## ordered In0.5Ga0.5S0.5Se0.5, atomically thin sheet
HSE06 results
theoretical electronic band gap: 2.21 eV